Q: What does PBEsol on HSE06 geometries give for a cobalt interstitial defect in 4H-CSi in P63mc (4H polytype, charge 0, spin 1/2, about Cs symmetry, nucleus: C with 4 Si at 1.82 to 1.99 Å and 1 Co at 1.98 Å, 1.98 Å from the atom with the most spin, mean of 2 alike) (remark: this charge is never the stable one)?
A: The carbon-13 contact hyperfine coupling is 2.79 MHz, the dipolar ¹³C hyperfine coupling constant T (A∥ = a_iso + 2T) is 7.50 MHz and the ∫(ρ↑ − ρ↓) dV over the atom's Voronoi cell is 0.084 electrons.

Q: What does HSE give for interstitial C next to interstitial C in C in Fd-3m (charge -1, spin 1/2, about C1 symmetry, nucleus: C with 3 C at 1.28 to 1.41 Å, part of the defect, 2.36 Å from the atom with the most spin)?
A: The carbon-13 contact hyperfine coupling is 2.48 MHz, the dipolar ¹³C hyperfine coupling constant T (A∥ = a_iso + 2T) is 0.65 MHz, the ∫(ρ↑ − ρ↓) dV over the atom's Voronoi cell is 0.000 electrons and the site-projected net spin of p character (PAW sphere) is -0.003 electrons.